Calculated properties

At the DFT-LDA level, MgCr6Al2GaAs3 (P-6m2) (+1% biaxial strain in the (0001) plane) shows an electronic DOS in a window of about ±0.4 eV centered on the Fermi energy of 0.770 states/eV per atom. According to DFT-LDA, CuO (copper monoxide) (P42/mmc) has an electronic DOS in a window of about ±0.2 eV centered on the Fermi energy of 0.544 states/eV per atom and an average Fermi velocity of 3.035 10⁵ m/s. According to optB86b-vdW, Ti2IrCu (P4/mmm) has an electronic DOS in a window of about ±0.2 eV centered on the Fermi energy of 0.907 states/eV per atom and an average Fermi velocity of 2.081 10⁵ m/s. According to r²SCAN, HfTiVN3 (P3m1) (+0.8% biaxial strain in the (10-10) plane) has a unit-cell edge length c of 7.394 Å, a mass per unit volume of 8.785 g/cc, an average nearest-neighbor distance ⟨dNN⟩ of 2.134 Å, a shortest V nearest-neighbour distance of 2.101 Å, a distance from vanadium to the furthest atom in its first coordination sphere of 2.153 Å and an εzz (z normal to the (10-10) plane) of -0.557 %. According to GGA-PBEsol, ordered In0.75Ga0.25Sb (P3m1) has a mass per unit volume of 5.649 g/cc, an average nearest-neighbor distance ⟨dNN⟩ of 2.757 Å, a cell parameter a of 4.527 Å, a unit-cell edge length c of 14.93 Å and an average nearest-neighbor distance at the 4-coordinate Sb site of 2.782 Å. According to vdW-DF-cx, ordered ZnS0.5Te0.5 (R3m) has a softest optical mode frequency at q = 0 (negative if unstable) of 45.20 1/cm. According to GGA-PBEsol, MgCd2Te3 (Imm2) (remark: without LO-TO splitting) has a highest phonon wavenumber at q = 0 (without LO–TO splitting) of 249 1/cm. According to GGA-PBE, Zr2N2O (P1) (-3% uniaxial strain along [001]) has a mean atomic volume of 13 Å³ per atom. At the GGA-PBEsol level, ordered Mg0.5Zn0.5Ni (Fm-3m) shows an electronic DOS in a window of about ±0.2 eV centered on the Fermi energy of 0.583 states/eV per atom and an average Fermi velocity of 4.553 10⁵ m/s. According to PET-OMAD-S (machine-learned potential), GePb7 (P-43m) (remark: without LO-TO splitting) has a highest phonon wavenumber at q = 0 (without LO–TO splitting) of 158 1/cm. At the Stillinger-Weber (force field) level, Cd5ZnS3Se3 (P3m1) (-1% biaxial strain in the (0001) plane) shows a mean atomic volume of 25 Å³ per atom. At the MACE-MPA-0 (machine-learned potential) level, BaSrZrTiO6 (F-43m) shows a ΔEf of -3.3 eV atom⁻¹. According to GFN1-xTB (tight binding), wurtzite InN (P63mc) (-2.25% biaxial strain in the (10-10) plane) has a softest optical mode frequency at q = 0 (negative if unstable) of 65.87 1/cm. At the GGA-PBEsol level, an atomically thin sheet of MoSSe (-1.5% biaxial strain in its plane) shows an electron affinity χ of 3.9 eV. At the HSE level, rock-salt lithium iodide (at 2 GPa) shows a calculated electronic band gap of 5.3 eV. In the lab, LiI (rock salt, Fm-3m) at ambient pressure shows a band gap of 6.1 eV (mostly low-temperature values). At the DFT-LDA level, Ta3B2Si (P-3m1) shows a cell parameter a of 3.240 Å, a unit-cell edge length c of 8.739 Å, a mass per unit volume of 12.38 g/cc, an average nearest-neighbor distance ⟨dNN⟩ of 2.301 Å, a shortest Ta nearest-neighbour distance of 2.221 Å and a distance from tantalum to the furthest atom in its first coordination sphere of 2.289 Å. At the GGA-PBEsol level, Ag2MgC2O6 (R-3) (on the lattice of Na2MgC2O6) (remark: without LO-TO splitting) shows a highest phonon wavenumber at q = 0 (without LO–TO splitting) of 1409 1/cm. According to LAK, SrPbGe2O6 (P4/mmm) has a calculated electronic band gap of 0.7 eV. At the GGA-PBEsol level, CoCu (Cmmm) (at 10 GPa) shows a cell parameter a of 2.581 Å, a lattice parameter b of 3.966 Å, a unit-cell edge length c of 4.091 Å, a mass per unit volume of 9.717 g/cc, an average nearest-neighbor distance ⟨dNN⟩ of 2.366 Å and a closest interatomic contact involving copper of 2.366 Å. At the HSE06@PBE level, an atomically thin sheet of ordered Hf0.5Zr0.5S2 shows a calculated direct band gap of 2.247 eV. According to r²SCAN, Ta3Nb2VN6 (P3) has a calculated electronic band gap of 0.0 eV. According to LAK, ordered Hf0.25Zr0.25Ti0.5O2 (Imm2) has a reciprocal of the direction-averaged inverse hole effective mass of 2.181 mₑ. At the DFT-LDA level, ordered GaP0.5As0.5 (Cmm2) (-3% uniaxial strain along [100], other dimensions held) shows a calculated direct band gap of 1.034 eV. Experimentally, GaP0.5As0.5 (alloy, F-43m) has a smallest direct gap of 2.04 eV (polycrystal, 1e+17 carriers per cm³, 300 K, electroreflectance). At the CHGNet 0.3.0 (machine-learned potential) level, InCu3O2 (R-3m) (+3.6% biaxial strain in the (0001) plane) shows a softest optical mode frequency at q = 0 (negative if unstable) of -38.72 1/cm.